r2SCAN gives Al5Au5La2 [Pmmm] a shear modulus of 52.7 GPa, a Young's modulus of 136 GPa, a Poisson ratio of 0.29, a density of 9.77 g/cm³, a hydrostatic bulk modulus of 110 GPa and a universal anisotropy index of 0.06.
r2SCAN+rVV10 predicts that Bi4Au3Y3 [I-43d] has a shear modulus of 39.0 GPa, a Young's modulus of 101 GPa, a Poisson ratio of 0.29, a density of 11 g/cm³, a hydrostatic bulk modulus of 80.7 GPa and a universal anisotropy index of 0.00.